Simulation summary

Q: What does HSE06+D3 give for In7Mg8SbSe16S4 (space group P3m1)?
A: The mean atomic volume is 24.0 Å3/atom.

Task: estimate the DFT (r2SCAN) result for half-Heusler RhZrSb.
Answer: Eb (hydrogenic donor) 53.1 meV, effective donor Bohr radius aD 6.22 Å and static permittivity εs in the screened Coulomb potential of a point charge 21.7

Q: What does r2SCAN+U give for CoNi15Sr16O48 (space group Cm) (remark: the magnetic order is undecided)?
A: The maximum on-site magnetic moment is 0.95 Bohr magnetons, the volume magnetization μ0M is 0.01 T and the ferromagnetic stabilization energy relative to the lowest competing magnetic order is 0.0 meV per magnetic atom.

Q: What does DFT (r2SCAN) give for CaTlI3 (space group Cmcm)?
A: The mean atomic volume is 40.4 Å3/atom.

Q: What does DFT (r2SCAN) give for Cu4Dy4K2S9 (space group C2/m)?
A: The modulus of rigidity is 36 GPa and the modulus of elasticity in tension is 91 GPa.

Task: estimate the DFT (r2SCAN) result for the (1 0 0) surface of Mg (space group Fm-3m) (remark: on (100)).
Answer: r2SCAN E_act for surface dissociation of H2 (gas-phase initial state) 0.891 eV, r2SCAN transition-state energy for H2 dissociation 0.89 eV and dissociative chemisorption energy of H2 with fragments on neighbouring sites at the r²SCAN level -0.08 eV

Task: estimate the DFT-PBEsol result for the (10-10) surface of BiRh2Sb (space group P-6m2).
Answer: E_surf 1.02 J/m2

Q: What does DFT (r2SCAN) give for the (1 1 1) surface of Sn3In3La2 (space group Pmmm)?
A: The E_surf is 0.70 J/m2.

Task: estimate the DFT (r2SCAN) result for the (0 1 0) surface of GaCdBO4 (space group Pnma).
Answer: IP 5.16 eV

Q: What does DFT (r2SCAN) give for Ga2ZnGeN4 (space group Pmn21)?
A: The mean atomic volume is 11.4 Å3/atom.

Task: estimate the r2SCAN+rVV10 result for ReZn3Hg8Te12 (space group P1) (remark: the magnetic order is undecided).
Answer: net magnetic moment μ 0.00 Bohr magnetons per atom

Q: What does DFT (r2SCAN) give for Ta5HfC5 (space group C2/m)?
A: The mean atomic volume is 12.1 Å3/atom.

Q: What does r2SCAN, against HSE06's band edges give for Si on Al's site in monoclinic AlNbO4 (space group C2/m)?
A: The donor ionization energy ΔED from the conduction band edge is 0.68 eV and the deepest defect transition level, from the nearer of the VBM and CBM is 0.68 eV.

Task: estimate the DFT (r2SCAN) result for Sc6Ru7Ga16 (space group Fm-3m).
Answer: density 7.42 g/cc, E_hull (compound itself excluded from the hull) 45 meV per atom, cohesive energy (E_coh) 4.47 eV/atom and DOS at the Fermi level 0.48 per eV per atom

Q: What does DFT (r2SCAN) give for the (11-20) surface of rhombohedral Ca3SiO5 (remark: from the mean of two faces 1.0 eV apart; a learned potential puts a cut that couldn't be used 0.45 J/m² lower)?
A: The electron affinity (semilocal DFT) is 1.01 eV and the semi-local DFT ionization potential (IP) is 4.83 eV.

Q: What does DFT (r2SCAN) give for CoFe2 (space group I4/mmm)?
A: The formation energy per atom is -0.17 eV/atom.